Calculations on a surface Rh atom (bonded to 9 Rh, and to Cl of the adsorbate; level with the adsorbate-free surface's top heavy atom; one of 6 alike) beside the adsorbed product of the step MoO2Cl* → MoO2* + Cl* (earlier: MoO2Cl2 dissociates at its bond to Cl) on bare Rh(111) surface (areal coverage of 1.01 per square nanometer) with RPBE ΔSCF on r²SCAN+rVV10 geometries (remark: its lab check passed, but had no case like this; the product may have lower forms) yield a Rh 3d5/2 binding energy (referenced to the Fermi level, calibrated to one measured line) of 306.90 eV and a ΔBE(Rh 3d5/2) vs. the substrate peak of -0.32 eV.